DFT results

PBEsol run on SrBiCuSe3 (#63) (remark: doubtful: it includes the strain energy of another functional's geometry) finished: heat of formation = -0.85 eV/atom
PBE run on Sb3AlAs4 (#25) finished: heat of formation = -0.01 eV/atom
PBEsol run on KGdSn2O6 (#123) finished: heat of formation = -2.16 eV/atom
r2SCAN run on Al6NP3Sb2 (#156) finished: heat of formation = -0.41 eV/atom